An O atom (bonded to 3 In; 3.34 Å from the defect) at an O vacancy (charge 0; the missing O was bonded to 3 In and 1 Ga; nearest metals In at 1.5 Å, In at 2.1 Å, In at 2.4 Å, Ga at 2.8 Å and In at 3.7 Å) in a-InGaZnO<sub>4</sub> cooled at a rate of 270 × 10¹² K/s was studied in LAK on r2SCAN geometries (remark: such values missed their lab check; a learned potential made the glass), where its ¹⁷O C_Q equals 3.96 MHz.